Computed values

According to DFT (PBEsol), Ti_Hf in the TiN(111)/m-HfO2(001)/TiN(111) stack (2.8 Å from the electrode surface plane at interface 1, coordinated by 6 O, 6.3×10¹³ cm⁻²) (remark: one site in one model) has a number of Bader electrons that the electrode gains from the defect of -0.14 and a Bader charge of the Ti atom of 1.86 e. According to r2SCAN meta-GGA, an O vacancy in a stack of monoclinic ZrO2(010) between TiN(001) electrodes with 5.5 more O per nm² (4.4 Å from the electrode's outer plane at interface 1, in the monoclinic ZrO2, at a site bonded to 4 Zr, 9.2×10¹³ per cm²) (remark: one site in one model; only metastable here) has a number of Bader electrons that the electrode gains from the defect of 0.38 and a shortest distance across the vacancy, Zr-Zr of 3.54 Å. According to LAK, substitutional Mg on the Hf site in the TiN(111)/orthorhombic Hf0.5Zr0.5O2/TiN(111) stack with 5.6 extra O atoms per nm² (3.0 Å from the electrode surface plane at interface 1, coordinated by 7 O, 6.3×10¹³ cm⁻²) (remark: one site in one model) has a number of Bader electrons that the electrode gains from the defect of -0.82 and a Bader charge of the Mg atom of 1.76 e. According to LAK, H interstitial in an electrode/dielectric/electrode stack of (001)-oriented monoclinic HfO2 between Ti3AlC(001) (1.8 Å from the terminating plane of the electrode at interface 1, density per area 7.5×10¹³ cm⁻²) (remark: one site in one model) has a number of Bader electrons that the electrode gains from the defect of -0.52 and a Bader charge of the H atom of -0.69 e.